First-principles data

[r²SCAN] Fe2Gd (Fd-3m, No. 227), Al-for-Fe substitution (Al_{Fe}), 1 in 16: density of states within about 0.4 eV of the Fermi level = 0.975 states/eV per atom, spin polarisation near the Fermi level = -46.98 %, largest spin moment on one atom = 6.611 μB
[LDA] nickelous oxide (NiO) (P4_2/mmc, No. 131): density of states within about 0.4 eV of the Fermi level = 0.532 states/eV per atom
[r²SCAN] Cu3AgLa2 (Fmmm, No. 69), Pd-for-Ag substitution (Pd_{Ag}), 1 in 6: density of states within about 0.4 eV of the Fermi level = 0.636 states/eV per atom
[SOGGA] ZnNi2RhSc4 (R-3m, No. 166), Ag-for-Rh substitution (Ag_{Rh}), 1 in 4: density of states within about 0.4 eV of the Fermi level = 0.706 states/eV per atom
[GGA-PBEsol] Ca2RuNiGe2 (P-4m2), Ir substituting for Ru, 1 in 4: density of states within about 0.4 eV of the Fermi level = 0.618 states/eV per atom
[r²SCAN] InZr2N MAX phase, Bi-for-In substitution (Bi_{In}), 1 in 8: density of states within about 0.4 eV of the Fermi level = 0.406 states/eV per atom
[HSE] Sn3PtNb12 (Pmmm, No. 47), neutral Nb monovacancy (V_{Nb}) (site 5 of 5), 32-atom cell: density of states within about 0.4 eV of the Fermi level = 0.748 states/eV per atom
[optB86b-vdW] cubic Laves phase Co2Ti: density of states within about 0.4 eV of the Fermi level = 1.423 states/eV per atom
[r²SCAN] Pt5PdB4 (C2, No. 5): density of states within about 0.4 eV of the Fermi level = 0.141 states/eV per atom, shear modulus (Hill average) = 75.83 GPa, Young's modulus (Hill average) = 206.0 GPa, energy of mixing from Pt3B2 and Pd3B2 in the R-3c structure = -12.98 meV/atom, Poisson's ratio (Hill average) = 0.358, longitudinal speed of sound in a polycrystal = 4.746 km/s
[GGA-PBEsol] InSc4N3 (P6_3/mmc, No. 194), vanadium-for-Sc substitution (3-fold site), 1 in 24: density of states within about 0.4 eV of the Fermi level = 0.288 states/eV per atom
[LDA] Pt (Fm-3m), Si substituting for Pt, 1 in 27: density of states within about 0.4 eV of the Fermi level = 1.343 states/eV per atom
[BEEF-vdW] CrMoSc2 (P4mm, No. 99), neutral Cr monovacancy (V_{Cr}), 32-atom cell: density of states within about 0.4 eV of the Fermi level = 1.125 states/eV per atom
[GGA-PBEsol] SnIn2Ni9 (P4/mmm, No. 123), Pd-for-Ni substitution (Pd_{Ni}) (site 1 of 4), 1 in 36 (remark: doubtful: two programs disagree under PBEsol): density of states within about 0.4 eV of the Fermi level = 1.101 states/eV per atom, net spin moment of the cell = 5.689 μB, largest spin moment on one atom = 0.227 μB
[GGA-PBEsol] Al5Ni2Pt2Ru (P4mm, No. 99), neutral Pt-on-Ni antisite (Pt_{Ni}) (14-fold site), 40-atom cell: density of states within about 0.4 eV of the Fermi level = 0.380 states/eV per atom
[LDA] CaY2HfP4 (P2/m): density of states within about 0.4 eV of the Fermi level = 0.169 states/eV per atom
[revTPSS] PtAgBi6 (R-3), neutral Bi-on-Ag antisite, 32-atom cell: density of states within about 0.4 eV of the Fermi level = 0.525 states/eV per atom
[SOGGA11] Ca5Ge3H (I4/mcm, No. 140), neutral H monovacancy (V_{H}), 36-atom cell: density of states within about 0.4 eV of the Fermi level = 0.489 states/eV per atom
[HSE] MnPtCu2 (I4/mmm): density of states within about 0.4 eV of the Fermi level = 0.265 states/eV per atom, spin polarisation near the Fermi level = -22.73 %, largest spin moment on one atom = 4.370 μB
[r2SCAN+SOC] ZnTi2N (P6_3/mmc, No. 194), vanadium-for-Ti substitution, 1 in 16: density of states within about 0.4 eV of the Fermi level = 0.503 states/eV per atom
[HISS] Hf3S2SeTe3 (Cm, No. 8), neutral Te monovacancy (V_{Te}) (site 3 of 3), 27-atom cell: density of states within about 0.4 eV of the Fermi level = 0.281 states/eV per atom
[GGA-PBEsol] CuAu (P-3m1, No. 164), Co-for-Cu substitution (Co_{Cu}), 1 in 18: density of states within about 0.4 eV of the Fermi level = 0.396 states/eV per atom, spin polarisation near the Fermi level = -20.24 %, largest spin moment on one atom = 1.505 μB
[SOGGA] HfTa3C2 (P63/mmc): density of states within about 0.4 eV of the Fermi level = 0.601 states/eV per atom
[r²SCAN] ZnPt2Si2 (C2/m, No. 12), Ge-for-Si substitution (Ge_{Si}), 25% Ge: density of states within about 0.4 eV of the Fermi level = 0.257 states/eV per atom
[HSE] Co3IrRu3 (P3m1, No. 156), Fe-for-Co substitution (Fe_{Co}) (site 6 of 6), 16.7% Fe: density of states within about 0.4 eV of the Fermi level = 0.524 states/eV per atom, spin polarisation near the Fermi level = 0.98 %, net spin moment of the cell = 14.88 μB, largest spin moment on one atom = 3.370 μB